Calculated properties

## Y3As2Te (space group P-3m1)
r2SCAN+rVV10 results
magnetic moment: 0.00 μB per atom

## A15 Nb$_3$Te
r2SCAN, from the Fermi surface results
mean plasma energy ħω_p: 4.61 eV

## BeAl$_2$SiN$_4$ (space group Pc, no. 7), temperature: 300
Boltzmann equation in r2SCAN+rVV10 results
directionally averaged lattice thermal conductivity κ$_L$ at 300 K from the r2SCAN phonon BTE: 120.10 W/(m K)
r2SCAN BTE phonon thermal conductivity κ$_{ph}$ in the direction of poorest heat conduction at 300 K: 105.95 W/(m K)
lattice thermal conductivity anisotropy ratio κ$_{max}$/κ$_{min}$ at 300 K (BTE, r2SCAN): 1.21
r2SCAN Boltzmann-equation mean phonon linewidth relative to frequency at 300 K: 0.21 %
relative coherence contribution to the lattice thermal conductivity at 300 K (BTE, r2SCAN): 0.16 %

## Hf$_2$SiAs$_3$ (space group P$\bar{4}$m2, no. 115)
Eliashberg theory (on r2SCAN's linear response, with PBEsol's spin-orbit correction) results
Sommerfeld constant from r2SCAN with any spin-orbit coupling correction included: 5.15 mJ/(mol K²)
r2SCAN superconducting critical temperature from the anisotropic Eliashberg equations with any spin–orbit coupling (SOC) correction applied: 0.4 K
λ$_e$-ph: 0.42
T$_c$ (isotropic Migdal–Eliashberg): 0.3 K
clean-limit London penetration depth (r2SCAN, with any spin-orbit correction): 63 nm
coherence length ξ of the defect-free superconductor from r2SCAN, with any correction for spin-orbit interaction: 1796 nm